DFT results

Calculations on HfSi (Fm-3m, No. 225) with WC (remark: doubtful: it includes the strain energy of another functional's geometry) yield an energy relative to the Pnma structure of 281.2 meV/atom.

Calculations on Np (Im-3m, No. 229) with PBEsol+SOC (remark: doubtful: it includes the strain energy of another functional's geometry) yield an energy relative to the Pnma structure of 384.3 meV/atom.

Calculations on IrGe (P6_3/mmc, No. 194) with SCAN (remark: doubtful: it includes the strain energy of another functional's geometry) yield an energy relative to the Pnma structure of 55.93 meV/atom.

With WC, we obtain for alpha-CsPbBr3 (remark: doubtful: it includes the strain energy of another functional's geometry) an energy relative to the Pnma structure of 14.16 meV/atom.

With SCAN, we obtain for IrGa (R-3m, No. 166) (remark: doubtful: it includes the strain energy of another functional's geometry) an energy relative to the Pnma structure of 65.69 meV/atom.

With LAK, we obtain for TlPbBr3 (Pm-3m, No. 221) (remark: doubtful: it includes the strain energy of another functional's geometry) an energy relative to the Pnma structure of 126.8 meV/atom.

With B3LYP, we obtain for HgCl2 (P-3m1, No. 164) (remark: doubtful: it includes the strain energy of another functional's geometry) an energy relative to the Pnma structure of 79.96 meV/atom.

Calculations on WP (Fm-3m, No. 225) with DFT (LDA) (remark: doubtful: it includes the strain energy of another functional's geometry) yield an energy relative to the Pnma structure of 800.9 meV/atom.